First-principles data

formula	theory	remark	formation energy (against CH4(g), H2O(g) and H2(g)) [eV]
CH₃C(CH)OH on the mixed aluminum/ruthenium-terminated RuAl (110) surface	r2SCAN+rVV10//rev-vdW-DF2	the same calculation in rev-vdW-DF2 missed its lab check; the slab's lower magnetic state isn't used	2.40